Computed values

[r2SCAN] silicon (Fd-3m, cubic), niobium replacing silicon at the Shockley partial of 30° character, Burgers vector 1/6⟨112⟩, line along ⟨110⟩, glide plane (111), core structure: glide set, with its core atoms paired along the line, one defect per 15.4 Å of line: shortest interatomic distance to Nb at the core in charge state 0 = 2.47 angstrom, net atomic charge of Nb at the dislocation core from Löwdin population analysis, charge state 0 = 0.37 e, Hirshfeld magnetic moment of Nb at the dislocation core in charge state 0 = 0.41 Bohr magnetons, separation between the most favourable binding site and the centre of the dislocation core in charge state 0 = 1.4 angstrom, Voronoi excess volume, before segregation, of its most favourable core site at charge 0 = 1.1 %